{"compound": "Mn1 Pd1 Rh6", "space_group": "P4/mmm", "method": "r²SCAN+SOC", "magnetocrystalline anisotropy K [MJ/m³]": 0.53, "MAE [meV per magnetic atom]": 0.37}
{"compound": "Al5 Mn2 Zr1", "space_group": "I4/mmm", "method": "r²SCAN+SOC", "magnetocrystalline anisotropy K [MJ/m³]": 0.20, "MAE [meV per magnetic atom]": 0.078, "anisotropy field [T]": 0.97, "κ (magnetic hardness)": 0.96, "BH_max limit [kJ/m³]": 56}
{"compound": "Ca1 Mg14 Ni1 O16", "space_group": "Pmmm", "method": "r2SCAN meta-GGA", "lowest magnon velocity [km/s]": 0.58}
{"compound": "Bi6 La1 O20 P4", "space_group": "P-1", "method": "r2SCAN meta-GGA", "net magnetization [μB per atom]": 0.0}
{"compound": "Ti4VMn5", "space_group": "P4/mmm", "method": "r2SCAN meta-GGA", "Curie temperature TC [K]": 1430, "T_ord (mean field) [K]": 2760, "Curie–Weiss temperature [K]": -2230, "total magnon bandwidth W_mag [meV]": 1010, "magnon stiffness constant D [meV Å²]": 2070, "magnetic exchange stiffness (Aex) [pJ/m]": 23}
{"compound": "alpha-TiNBr", "space_group": "Pmmn", "system": "Fe atom occupying a Ti lattice site", "method": "HSE06 hybrid DFT", "transition level ε(-1/-2) measured from the VBM [eV]": 1.53, "transition level ε(-1/-2) measured down from the CBM [eV]": 0.07}
{"compound": "N1 Pd2 Sr6", "space_group": "P21/c", "method": "r2SCAN meta-GGA", "N-site Vzz [×10²¹ V/m²]": 0.97, "N-site field-gradient asymmetry parameter": 0.43, "size of the N NMR quadrupolar coupling CQ [MHz]": 0.480, "highest zero-field quadrupole resonance frequency of the N nuclei [MHz]": 0.411}
{"compound": "Au1 Cu1 Ge2 Y2", "space_group": "P3m1", "method": "r2SCAN meta-GGA", "size of the Au NMR quadrupolar coupling CQ [MHz]": 382, "highest zero-field quadrupole resonance frequency of the Au nuclei [MHz]": 191}
{"compound": "SrInAs", "space_group": "Pnma", "method": "r²SCAN+SOC", "remark": "The undoped crystal's own electrons and holes change the coefficient by 10 μV/K or more up to 10²⁰ per cm³ at 300 K, up to 10²⁰ at 600 K and up to 10²⁰ at 900 K, and the second set's often at heavier doping and lower temperature too. Those values, of which some even have their sign reversed, hang on the overlap, and on giving electrons and holes the same relaxation time. r2SCAN can close a real gap. HSE06 gives these bands no gap", "thermoelectric power of the undoped crystal at 300 K with density-of-states scattering [μV K⁻¹]": 8}
{"compound": "Au1 Rh2 Ti2", "space_group": "P4/mbm", "method": "r2SCAN meta-GGA", "Au-site Vzz [×10²¹ V/m²]": 20.3, "Au-site field-gradient asymmetry parameter": 0.00, "size of the Au NMR quadrupolar coupling CQ [MHz]": 269, "highest zero-field quadrupole resonance frequency of the Au nuclei [MHz]": 135}
{"compound": "B1 Ba1 O4 Sb1", "space_group": "Pnma", "system": "Sn atom occupying a Sb lattice site, defect formation energy minimized over growth conditions", "method": "r²SCAN with HSE06 band edges", "remark": "further charges may be stable", "formation energy (charge +1, Fermi level at VBM) [eV]": -0.07}
{"compound": "Ag1 O6 Ru1 Ta1", "space_group": "P312", "method": "HSE06 hybrid DFT", "calculated band gap Eg [eV]": 0.3}
{"compound": "Al2 As4 Ca3", "space_group": "C2/c", "system": "H at an interstitial site", "method": "HSE06 hybrid DFT", "transition level ε(+1/-1) measured from the VBM [eV]": 0.43, "transition level ε(+1/-1) measured down from the CBM [eV]": 1.30}
{"compound": "Au1 Fe2 Pd8", "space_group": "C2/m", "system": "Mössbauer signal from 197Au nuclei", "method": "r2SCAN meta-GGA", "Au quadrupole splitting [mm/s]": -0.42, "Au-site Vzz [×10²¹ V/m²]": -3.77, "Au-site field-gradient asymmetry parameter": 0.56}
{"compound": "In0.125Al0.875P0.4375Sb0.5625/Zn0.8125Mg0.1875S0.3125Se0.0625Te0.625 on InP(110)", "method": "HSE06+SOC", "remark": "this method failed a lab check: barrier for electrons", "conduction band discontinuity ΔEc (positive if higher in the second layer) [eV]": 0.022}
{"compound": "cubic SrMnO3", "method": "r2SCAN meta-GGA", "Neel temperature [K]": 164, "T_ord (mean field) [K]": 272, "Curie–Weiss temperature [K]": -430, "total magnon bandwidth W_mag [meV]": 45, "maximum magnon velocity [km/s]": 14, "lab value": "Néel temperature = 250 K (perovskite, bulk, approximate)"}
{"compound": "BaAuGa3", "space_group": "I4mm", "system": "197Au Mössbauer spectrum", "method": "r2SCAN meta-GGA", "Au quadrupole splitting [mm/s]": -0.55, "Au-site Vzz [×10²¹ V/m²]": -5.18, "Au-site field-gradient asymmetry parameter": 0.00}
{"compound": "Li2SrOs2O7", "space_group": "I4/mmm", "method": "r2SCAN meta-GGA", "Os-site Vzz [×10²¹ V/m²]": -7.03, "Os-site field-gradient asymmetry parameter": 0.00, "size of the Os NMR quadrupolar coupling CQ [MHz]": 146, "highest zero-field quadrupole resonance frequency of the Os nuclei [MHz]": 73.1}
{"compound": "VFe2Rh3", "space_group": "Cmmm", "method": "r²SCAN+SOC", "magnetocrystalline anisotropy K [MJ/m³]": 0.062, "MAE [meV per magnetic atom]": 0.010}
{"compound": "Ge2 O7 Sr2 Zn1", "space_group": "P-421m", "system": "holes in the valence band", "method": "r²SCAN+SOC", "remark": "The holes are so heavy that they may hop rather than move in bands, which the calculation assumes", "highest power factor normalised by the relaxation time at 300 K [×10¹⁰ W/(m K² s)]": 9.8, "highest power factor normalised by the relaxation time at 600 K [×10¹⁰ W/(m K² s)]": 13}
{"compound": "Fe2 Ir1 Ni6", "space_group": "C2/m", "method": "r²SCAN+SOC", "Fe orbital moment for magnetization along [101] [μ_B]": 0.068, "Ir orbital moment for magnetization along [101] [μ_B]": 0.070, "Fe orbital moment for magnetization along the b axis [μ_B]": 0.065, "Ir orbital moment for magnetization along the b axis [μ_B]": 0.081}
{"compound": "C3 Cs1 Mn1 N3", "space_group": "Fm-3m", "system": "temp. 600 K", "method": "r2SCAN meta-GGA", "50% thermal conductivity accumulation frequency at 100 nm grain size [cm-1]": 130, "90% thermal conductivity accumulation frequency at 100 nm grain size [cm-1]": 353}
{"compound": "Ag1 Na4 O8 Pd3", "space_group": "C2/m", "method": "r²SCAN shifted to the HSE06 gap", "direct-transition absorption coefficient α(589 nm) [per μm]": 19}
{"compound": "dolomite-type MgSn(BO3)2", "system": "Sb atom occupying a Sn lattice site, defect formation energy minimized over growth conditions", "method": "r²SCAN with HSE06 band edges", "midgap formation energy [eV]": -0.01}
{"compound": "α-Hf(HPO4)2·H2O", "system": "missing H atom, 4e position (0.33, 0.77, 0.33), grown under conditions most conducive to this defect", "method": "r²SCAN+rVV10 with HSE06 band edges", "formation energy (charge +2, Fermi level at VBM) [eV]": -0.58, "formation energy (charge 0, Fermi level at VBM) [eV]": 1.28, "formation energy (charge -1, Fermi level at VBM) [eV]": 3.62}
{"compound": "Cl2 Fe1", "space_group": "C2/m", "method": "HSE06 hybrid DFT", "largest magnitude of the magnetisation integrated over one Fe-centred atomic sphere [μ_B]": 3.62, "lab value": "Cl2 Fe1 (CdCl2 type, R-3m): ordered moment = 4.5 μB (for Fe, extrapolated to 0 K)"}
{"compound": "HgIr(PO4)2", "space_group": "C2/m", "method": "HSE06 hybrid DFT", "calculated band gap Eg [eV]": 1.2}
{"compound": "Cr3 Mg2 Ni1 S8", "space_group": "R-3m", "method": "r²SCAN+SOC", "magnetocrystalline anisotropy K [MJ/m³]": -0.024, "MAE [meV per magnetic atom]": -0.0097}
{"compound": "Ir1 K2 O6 Pa1", "space_group": "Fm-3m", "method": "r2SCAN meta-GGA", "remark": "With all its spins parallel, the crystal lies 8.6 meV per spin above this order in r2SCAN, which is far more than in the model. So its spins don't follow the model, and none of these values can be relied on", "Curie–Weiss temperature [K]": 74}
{"compound": "Ag1 Au1 S2 Te2", "space_group": "P2/c", "method": "r²SCAN+rVV10", "Au-site Vzz [×10²¹ V/m²]": 22.5, "Au-site field-gradient asymmetry parameter": 0.15, "size of the Au NMR quadrupolar coupling CQ [MHz]": 297, "highest zero-field quadrupole resonance frequency of the Au nuclei [MHz]": 149}
{"compound": "NbP(001) deposited on Cs2TeBr6(100)", "method": "r²SCAN+rVV10", "minimum interfacial distance [Å]": 3.41, "interface dipole (ID) [eV]": 0.83}
{"compound": "Pd1 Pt4 Rh3", "space_group": "I4/mmm", "method": "r2SCAN meta-GGA", "mean local plus induced spin moment per Pd atom [μ_B]": 0.32, "mean local plus induced spin moment per Pt atom [μ_B]": 0.37}